First-principles data

When Ta3Ru8Al3Sn2 (P4/mmm) is calculated with r2SCAN+rVV10, the ρ_calc is 11.73 g/cc, the energy above the lowest-energy combination of other phases is 12 meV/atom, the E_coh is 6.69 eV per atom and the N(E_F) is 0.02 per eV per atom.